Relaxed structures from a DFT study of AlMe2(OiPr) adsorbed on Ge(100)-(2×1), with one Cl on each dimer atom

They can include metastable forms and reference structures, such as a clean host or a free molecule. Learned potentials proposed many of the starting structures, and made any amorphous part.

A slab (AlC5Cl8Ge56H29O), relaxed in r2SCAN+rVV10 with the first 32 atoms held:
100
Lattice="11.3135 0 0 0 11.3135 0 0 0 35" pbc="T T F"
H 3.676 0.848 5.005
H 9.331 0.846 5
H 4.809 1.98 5.005
H 10.467 1.982 5
H 0.846 3.675 5
H 6.505 3.676 5.005
H 1.982 4.811 5
H 7.637 4.809 5.005
H 3.675 6.503 5
H 9.333 6.505 5.005
H 4.811 7.639 5
H 10.465 7.637 5.005
H 0.848 9.333 5.005
H 6.503 9.331 5
H 1.98 10.465 5.005
H 7.639 10.467 5
Ge 2.828 0 5.937
Ge 8.485 0 5.937
Ge 0 2.828 5.937
Ge 5.657 2.828 5.937
Ge 2.828 5.657 5.937
Ge 8.485 5.657 5.937
Ge 0 8.485 5.937
Ge 5.657 8.485 5.937
Ge 1.414 1.414 7.351
Ge 7.071 1.414 7.351
Ge 4.243 4.243 7.351
Ge 9.899 4.243 7.351
Ge 1.414 7.071 7.351
Ge 7.071 7.071 7.351
Ge 4.243 9.899 7.351
Ge 9.899 9.899 7.351
Ge 11.295 0.018 8.757
Ge 2.809 2.848 8.755
Ge 8.504 2.809 8.758
Ge 0.019 5.638 8.758
Ge 5.637 5.677 8.757
Ge 2.848 8.466 8.759
Ge 8.465 8.505 8.756
Ge 5.676 11.293 8.758
Ge 4.24 1.413 10.091
Ge 7.068 4.243 10.093
Ge 9.899 7.074 10.091
Ge 1.416 9.9 10.096
Ge 9.9 1.413 10.241
Ge 1.417 4.243 10.241
Ge 4.244 7.071 10.245
Ge 7.07 9.896 10.243
Ge 2.831 0 11.471
Ge 5.651 2.829 11.465
Ge 8.482 5.662 11.462
Ge 0 8.486 11.467
Ge 0.004 2.826 11.692
Ge 2.83 5.657 11.699
Ge 5.657 8.485 11.702
Ge 8.486 11.31 11.694
Ge 1.478 1.351 13.012
Ge 7.002 1.472 12.998
Ge 4.304 4.176 13.015
Ge 9.841 4.31 12.99
Ge 7.137 7.008 13.016
Ge 1.353 7.135 13.007
Ge 9.963 9.835 13.012
Ge 4.181 9.964 13.016
Ge 7.968 3.348 14.23
Ge 5.136 0.526 14.271
Ge 3.348 2.305 14.273
Ge 6.183 5.128 14.265
Ge 10.793 6.175 14.255
Ge 9.011 7.962 14.269
Ge 2.305 9.008 14.265
Ge 0.521 10.793 14.265
Cl 8.564 2.758 16.232
Cl 0.009 0.013 16.282
Cl 5.671 0.032 16.291
Cl 2.822 2.818 16.296
Cl 0.01 5.616 16.264
Cl 5.691 5.603 16.303
Cl 2.827 8.48 16.282
Cl 8.495 8.481 16.288
H 11.157 2.779 17.825
H 8.837 5.935 18.055
H 5.781 2.953 18.397
C 10.958 2.774 18.91
C 8.286 5.587 18.933
H 7.304 6.065 18.91
Al 8.165 3.64 19
H 11.167 0.637 19.118
H 6.633 1.591 19.129
O 9.564 2.675 19.102
H 11.045 4.936 19.068
C 6.487 2.672 19.184
H 1.377 1.53 19.293
H 1.282 4.125 19.334
C 0.307 1.547 19.513
C 0.205 4.056 19.506
H 8.819 5.977 19.805
H 5.992 2.89 20.136
H 0.173 1.547 20.598
H 0.029 4.074 20.585

A slab (AlC5Cl8Ge56H29O), relaxed in r2SCAN+rVV10 with the first 32 atoms held:
100
Lattice="11.3135 0 0 0 11.3135 0 0 0 35" pbc="T T F"
H 3.676 0.848 5.005
H 9.331 0.846 5
H 4.809 1.98 5.005
H 10.467 1.982 5
H 0.846 3.675 5
H 6.505 3.676 5.005
H 1.982 4.811 5
H 7.637 4.809 5.005
H 3.675 6.503 5
H 9.333 6.505 5.005
H 4.811 7.639 5
H 10.465 7.637 5.005
H 0.848 9.333 5.005
H 6.503 9.331 5
H 1.98 10.465 5.005
H 7.639 10.467 5
Ge 2.828 0 5.937
Ge 8.485 0 5.937
Ge 0 2.828 5.937
Ge 5.657 2.828 5.937
Ge 2.828 5.657 5.937
Ge 8.485 5.657 5.937
Ge 0 8.485 5.937
Ge 5.657 8.485 5.937
Ge 1.414 1.414 7.351
Ge 7.071 1.414 7.351
Ge 4.243 4.243 7.351
Ge 9.899 4.243 7.351
Ge 1.414 7.071 7.351
Ge 7.071 7.071 7.351
Ge 4.243 9.899 7.351
Ge 9.899 9.899 7.351
Ge 11.294 0.019 8.757
Ge 2.809 2.848 8.756
Ge 8.505 2.808 8.758
Ge 0.02 5.637 8.757
Ge 5.638 5.677 8.757
Ge 2.846 8.467 8.759
Ge 8.465 8.505 8.757
Ge 5.676 11.294 8.758
Ge 4.24 1.414 10.093
Ge 7.07 4.243 10.092
Ge 9.9 7.072 10.091
Ge 1.412 9.9 10.096
Ge 9.899 1.413 10.243
Ge 1.415 4.242 10.242
Ge 4.243 7.071 10.242
Ge 7.07 9.898 10.242
Ge 2.827 0.001 11.469
Ge 5.654 2.831 11.466
Ge 8.487 5.657 11.463
Ge 11.309 8.487 11.469
Ge 0.001 2.826 11.696
Ge 2.828 5.657 11.696
Ge 5.656 8.485 11.697
Ge 8.485 11.31 11.697
Ge 1.476 1.351 13.013
Ge 7.003 1.474 13.002
Ge 4.303 4.179 13.011
Ge 9.839 4.307 13.004
Ge 7.138 7.007 13.005
Ge 1.349 7.135 13.005
Ge 9.958 9.834 13.018
Ge 4.178 9.962 13.01
Ge 5.133 0.522 14.262
Ge 3.351 2.306 14.267
Ge 7.965 3.344 14.25
Ge 6.187 5.13 14.253
Ge 10.796 6.175 14.263
Ge 9.007 7.955 14.271
Ge 2.304 9.005 14.262
Ge 0.522 10.79 14.265
Cl 2.853 2.833 16.289
Cl 8.477 2.819 16.272
Cl 0.015 5.642 16.274
Cl 5.676 5.704 16.283
Cl 8.472 8.447 16.298
Cl 2.827 8.474 16.275
Cl 0.002 11.309 16.286
Cl 5.656 11.311 16.279
H 5.537 8.408 17.727
H 5.834 2.698 18.05
H 8.898 5.687 18.094
C 5.427 8.63 18.79
C 5.644 3.255 18.971
H 4.567 3.431 19.035
H 9.119 4.169 18.953
Al 6.643 4.921 19.035
C 8.583 5.12 18.976
H 4.367 8.566 19.046
H 5.766 9.653 18.966
H 7.282 7.715 19.34
O 5.742 6.332 19.379
C 6.219 7.642 19.628
H 5.918 2.591 19.797
H 8.943 5.68 19.845
C 6.101 7.943 21.114
H 6.457 8.95 21.341
H 5.057 7.862 21.424
H 6.687 7.23 21.698

A slab (AlC5Cl8Ge56H29O), relaxed in r2SCAN+rVV10 with the first 32 atoms held:
100
Lattice="11.3135 0 0 0 11.3135 0 0 0 35" pbc="T T F"
H 3.676 0.848 5.005
H 9.331 0.846 5
H 4.809 1.98 5.005
H 10.467 1.982 5
H 0.846 3.675 5
H 6.505 3.676 5.005
H 1.982 4.811 5
H 7.637 4.809 5.005
H 3.675 6.503 5
H 9.333 6.505 5.005
H 4.811 7.639 5
H 10.465 7.637 5.005
H 0.848 9.333 5.005
H 6.503 9.331 5
H 1.98 10.465 5.005
H 7.639 10.467 5
Ge 2.828 0 5.937
Ge 8.485 0 5.937
Ge 0 2.828 5.937
Ge 5.657 2.828 5.937
Ge 2.828 5.657 5.937
Ge 8.485 5.657 5.937
Ge 0 8.485 5.937
Ge 5.657 8.485 5.937
Ge 1.414 1.414 7.351
Ge 7.071 1.414 7.351
Ge 4.243 4.243 7.351
Ge 9.899 4.243 7.351
Ge 1.414 7.071 7.351
Ge 7.071 7.071 7.351
Ge 4.243 9.899 7.351
Ge 9.899 9.899 7.351
Ge 11.298 0.014 8.757
Ge 2.814 2.84 8.758
Ge 8.499 2.813 8.754
Ge 0.014 5.641 8.756
Ge 5.637 5.687 8.757
Ge 2.853 8.469 8.756
Ge 8.459 8.505 8.76
Ge 5.676 11.287 8.76
Ge 4.24 1.397 10.1
Ge 7.07 4.256 10.089
Ge 9.889 7.071 10.096
Ge 1.429 9.903 10.098
Ge 9.881 1.397 10.225
Ge 1.419 4.247 10.226
Ge 4.269 7.105 10.249
Ge 7.054 9.883 10.257
Ge 5.66 2.828 11.445
Ge 8.467 5.674 11.484
Ge 0.001 8.488 11.453
Ge 2.855 11.283 11.502
Ge 11.302 2.814 11.641
Ge 2.848 5.681 11.654
Ge 8.464 11.298 11.695
Ge 5.661 8.5 11.78
Ge 1.445 1.349 12.954
Ge 6.989 1.472 13
Ge 4.307 4.204 12.955
Ge 9.838 4.272 12.951
Ge 1.381 7.144 12.971
Ge 9.956 9.825 13.005
Ge 7.127 6.987 13.105
Ge 4.191 9.979 13.146
Ge 3.259 2.392 14.187
Ge 7.996 3.316 14.239
Ge 10.87 6.091 14.188
Ge 9.12 7.88 14.242
Ge 0.493 10.819 14.248
Ge 5.064 0.671 14.291
Ge 6.18 5.048 14.283
Ge 2.247 9.014 14.297
H 6.568 9.519 15.103
H 5.922 7.884 15.44
C 6.012 8.905 15.821
H 5.004 9.308 15.917
Cl 8.583 2.825 16.247
Cl 2.668 2.941 16.177
Cl 0.055 5.524 16.2
Cl 11.277 0.079 16.252
Cl 5.648 5.359 16.332
Cl 5.522 0.706 16.397
Cl 9.166 8.298 16.416
Cl 2.504 8.438 16.356
Al 6.933 8.886 17.561
H 8.129 11.151 17.785
O 6.594 7.472 18.443
C 7.69 10.431 18.481
H 7.682 5.081 18.791
H 8.957 6.306 18.855
H 6.939 10.967 19.069
H 8.479 10.126 19.176
C 8.11 5.882 19.399
C 7.054 6.944 19.67
H 5.406 5.576 19.848
H 8.482 5.451 20.331
H 7.508 7.746 20.275
C 5.869 6.376 20.431
H 5.12 7.15 20.605
H 6.179 5.969 21.396

A slab (AlC5Cl8Ge56H29O), relaxed in r2SCAN+rVV10 with the first 32 atoms held:
100
Lattice="11.3135 0 0 0 11.3135 0 0 0 35" pbc="T T F"
H 3.676 0.848 5.005
H 9.331 0.846 5
H 4.809 1.98 5.005
H 10.467 1.982 5
H 0.846 3.675 5
H 6.505 3.676 5.005
H 1.982 4.811 5
H 7.637 4.809 5.005
H 3.675 6.503 5
H 9.333 6.505 5.005
H 4.811 7.639 5
H 10.465 7.637 5.005
H 0.848 9.333 5.005
H 6.503 9.331 5
H 1.98 10.465 5.005
H 7.639 10.467 5
Ge 2.828 0 5.937
Ge 8.485 0 5.937
Ge 0 2.828 5.937
Ge 5.657 2.828 5.937
Ge 2.828 5.657 5.937
Ge 8.485 5.657 5.937
Ge 0 8.485 5.937
Ge 5.657 8.485 5.937
Ge 1.414 1.414 7.351
Ge 7.071 1.414 7.351
Ge 4.243 4.243 7.351
Ge 9.899 4.243 7.351
Ge 1.414 7.071 7.351
Ge 7.071 7.071 7.351
Ge 4.243 9.899 7.351
Ge 9.899 9.899 7.351
Ge 8.502 2.812 8.749
Ge 11.3 0.013 8.755
Ge 2.814 2.851 8.763
Ge 0.026 5.637 8.752
Ge 5.628 5.686 8.762
Ge 2.852 8.462 8.758
Ge 8.462 8.499 8.764
Ge 5.677 11.287 8.753
Ge 4.252 1.408 10.089
Ge 7.067 4.247 10.078
Ge 9.905 7.061 10.09
Ge 1.423 9.892 10.094
Ge 9.9 1.414 10.221
Ge 1.443 4.279 10.248
Ge 7.034 9.87 10.249
Ge 4.234 7.079 10.266
Ge 5.664 2.833 11.454
Ge 8.479 5.651 11.456
Ge 0.016 8.466 11.465
Ge 2.848 11.299 11.467
Ge 0.017 2.845 11.643
Ge 8.469 11.297 11.642
Ge 2.834 5.695 11.762
Ge 5.617 8.479 11.765
Ge 1.487 1.376 12.937
Ge 9.939 9.827 12.932
Ge 7.027 1.458 12.959
Ge 4.35 4.189 13.025
Ge 9.856 4.287 12.96
Ge 7.124 6.967 13.03
Ge 1.346 7.197 13.107
Ge 4.118 9.971 13.108
Ge 5.148 0.567 14.236
Ge 3.347 2.321 14.221
Ge 8.037 3.277 14.225
Ge 10.75 6.167 14.232
Ge 8.999 7.968 14.218
Ge 0.395 10.917 14.19
Ge 6.281 5.032 14.299
Ge 2.192 9.126 14.457
Cl 4.193 7.072 14.741
Cl 10.731 0.567 15.866
Cl 2.809 2.847 16.245
Cl 8.509 8.508 16.249
Cl 5.779 0.223 16.272
Cl 8.491 2.825 16.279
Cl 11.082 5.552 16.274
O 2.572 8.773 16.272
Cl 6.099 5.214 16.463
H 1.925 0.099 16.598
H 11.245 9.397 16.632
Al 3.825 7.487 16.921
H 5.954 8.932 17.132
H 2.325 5.403 17.211
C 1.937 9.419 17.446
C 0.48 9.043 17.503
C 2.288 10.884 17.478
H 3.367 11.016 17.542
H 0.368 7.962 17.568
C 5.273 8.428 17.818
C 2.864 6.085 17.867
H 1.822 0.047 18.343
H 2.444 8.934 18.291
H 3.577 5.484 18.441
H 5.869 7.717 18.4
H 0.01 9.498 18.376
H 4.909 9.186 18.519
H 2.136 6.481 18.583

A slab (AlC5Cl8Ge56H29O), relaxed in r2SCAN+rVV10 with the first 32 atoms held:
100
Lattice="11.3135 0 0 0 11.3135 0 0 0 35" pbc="T T F"
H 3.676 0.848 5.005
H 9.331 0.846 5
H 4.809 1.98 5.005
H 10.467 1.982 5
H 0.846 3.675 5
H 6.505 3.676 5.005
H 1.982 4.811 5
H 7.637 4.809 5.005
H 3.675 6.503 5
H 9.333 6.505 5.005
H 4.811 7.639 5
H 10.465 7.637 5.005
H 0.848 9.333 5.005
H 6.503 9.331 5
H 1.98 10.465 5.005
H 7.639 10.467 5
Ge 2.828 0 5.937
Ge 8.485 0 5.937
Ge 0 2.828 5.937
Ge 5.657 2.828 5.937
Ge 2.828 5.657 5.937
Ge 8.485 5.657 5.937
Ge 0 8.485 5.937
Ge 5.657 8.485 5.937
Ge 1.414 1.414 7.351
Ge 7.071 1.414 7.351
Ge 4.243 4.243 7.351
Ge 9.899 4.243 7.351
Ge 1.414 7.071 7.351
Ge 7.071 7.071 7.351
Ge 4.243 9.899 7.351
Ge 9.899 9.899 7.351
Ge 11.304 0.009 8.755
Ge 8.497 2.816 8.756
Ge 2.809 2.852 8.753
Ge 0.023 5.642 8.761
Ge 5.631 5.68 8.755
Ge 2.855 8.457 8.76
Ge 8.465 8.501 8.754
Ge 5.67 11.296 8.763
Ge 4.232 1.423 10.097
Ge 7.062 4.257 10.094
Ge 9.898 7.073 10.096
Ge 1.429 9.89 10.096
Ge 9.903 1.415 10.215
Ge 1.445 4.266 10.246
Ge 7.042 9.864 10.239
Ge 4.244 7.061 10.261
Ge 5.625 2.865 11.47
Ge 8.451 5.692 11.47
Ge 0.018 8.471 11.47
Ge 2.85 11.293 11.474
Ge 0.016 2.84 11.645
Ge 8.472 11.298 11.628
Ge 5.644 8.452 11.745
Ge 2.853 5.662 11.761
Ge 6.988 1.448 12.907
Ge 9.848 4.314 12.921
Ge 9.939 9.848 12.943
Ge 1.47 1.366 12.954
Ge 4.332 4.177 13.13
Ge 7.115 6.987 13.113
Ge 1.351 7.144 13.079
Ge 4.169 9.93 13.068
Ge 5.166 0.512 14.237
Ge 8.072 3.213 14.166
Ge 10.744 6.162 14.243
Ge 9.038 7.995 14.239
Ge 0.445 10.862 14.199
Ge 3.347 2.227 14.256
Ge 2.208 9.109 14.288
Ge 6.307 5.031 14.388
H 3.171 6.187 14.675
Cl 5.556 8.305 15.423
C 3.179 5.87 15.723
H 3.189 4.781 15.752
Cl 8.901 2.284 15.938
Cl 11.306 0.047 16.241
O 6.092 5.469 16.198
H 2.236 6.187 16.167
Cl 5.763 0.235 16.288
Cl 2.798 2.397 16.344
Cl 10.935 5.545 16.312
Cl 8.863 8.665 16.282
Cl 2.422 8.96 16.437
H 7.854 4.472 16.579
Al 4.693 6.677 16.658
H 5.946 2.925 16.991
C 7.005 4.802 17.174
H 7.864 6.704 17.728
C 6.273 3.623 17.761
C 7.52 5.784 18.198
H 5.398 3.959 18.322
H 6.933 3.081 18.441
C 4.549 7.092 18.557
H 8.38 5.322 18.689
H 3.579 7.569 18.722
H 5.312 7.785 18.917
H 6.779 6.017 18.958
H 4.57 6.209 19.202

The free adsorbate (AlC5H13O), relaxed in r2SCAN+rVV10:
20
AlC5H13O
Al -1.418 0.237 -0.146
C -3.09 -0.571 0.419
H -3.675 0.104 1.049
H -2.93 -1.496 0.976
H -3.725 -0.811 -0.439
C -1.271 1.989 -0.987
H -2.086 2.18 -1.69
H -0.329 2.129 -1.521
H -1.327 2.781 -0.233
C 2.081 -1.728 -0.298
C 1.355 -0.406 -0.122
C 1.942 0.415 1.015
O -0.012 -0.672 0.136
H 3.137 -1.568 -0.525
H 1.634 -2.303 -1.11
H 2.006 -2.316 0.619
H 1.449 0.173 -1.054
H 1.419 1.369 1.11
H 1.84 -0.129 1.956
H 3.001 0.623 0.846
